Computed values

Q: What does r2SCAN meta-GGA give for ordered In₀.₅Ga₀.₅Te [Pbca, no. 61]?
A: The rigidity modulus is 10 GPa and the Young's modulus E is 26 GPa.

Task: estimate the an optimally tuned hybrid (PBE-based) result for wurtzite-derived Zn₃WN₄.
Answer: optimally tuned αSR 17.2 % and ⟨r²⟩ − ⟨r⟩² of the Wannier function used for tuning 1.66 Å²

Task: estimate the DD-r2SCANH with spin-orbit coupling result for BaMgO₂ [P3₁21, no. 152].
Answer: calculated bandgap 6.05 eV

Q: What does r2SCAN meta-GGA give for BaThCuZnSi₂ [P2₁/m, no. 11]?
A: The calculated bandgap is 0.00 eV.

Task: estimate the r2SCAN meta-GGA result for NdRh6Sb4 [P-6m2].
Answer: bulk elastic modulus 166 GPa

Q: What does HSE06 hybrid DFT give for NaFe₂(AsO₄)(SO₄)₂ [P1̄, no. 2]?
A: The calculated bandgap is 3.80 eV.

Task: estimate the GW (G0W0 from r2SCAN) result for SmTiO₂N [P2₁, no. 4] (remark: 4f levels left out).
Answer: calculated bandgap 3.09 eV

Task: estimate the r2SCAN meta-GGA result for Ac₃Si₆N₁₁ [P4bm, no. 100].
Answer: rigidity modulus 106 GPa and Young's modulus E 262 GPa

Q: What does HSE06 hybrid DFT give for Cu₃AsS₄ [P4̄3m, no. 215]?
A: The total magnetic moment per atom is 0.00 Bohr magnetons per atom.

Task: estimate the HSE06 hybrid DFT result for Ga7Ti8IrO28 [P1].
Answer: calculated bandgap 3.18 eV

Task: estimate the HSE06 hybrid DFT result for Sc₂V₂O₇ [Fd3̄m, no. 227].
Answer: calculated bandgap 2.16 eV

Q: What does r2SCAN+rVV10 give for CsSc₁₆Te₂₀ [P6̄m2, no. 187]?
A: The weighted surface energy of the Wulff shape is 0.29 J m⁻², the area fraction of the dominant facet family in the Wulff shape is 69 %, the Wulff shape flatness is 4.04, the elongation ratio of the Wulff shape is 1 and the E_f of a 5 nm nanoparticle is -1.294 eV atom⁻¹.